Calculated properties

We ran DFT (PBEsol) on a neutral vacant O site (6-fold site) in tetragonal Sr₂CrTaO₆ in I4/m (relative to the pure elements, supercell of 30 atoms) (remark: not the ground state) and found that its formation enthalpy is 5.8 eV.

We ran hybrid DFT (HSE06) on the (11-20) surface of Sc3Zr in P-6m2 (9.8 Å film) (remark: doubtful: it includes the strain energy of another functional's geometry) and found that its surface formation energy is 1.4 J/m^2.

We ran DFT (PBEsol) on a neutral Bi vacancy in Sr2AlBiO6 in P21/c (40-atom cell) (remark: doubtful: two programs disagree under PBEsol) and found that its total spin moment per cell is 5 μ_B.

We ran DFT (r2SCAN) on a neutral vacant vanadium site (next to 2 Ti) in tetragonal TiV₅Sn₂ in P-4m2 (simulation box of 32 atoms) and found that its maximum change in position of a host atom is 0.148 angstrom.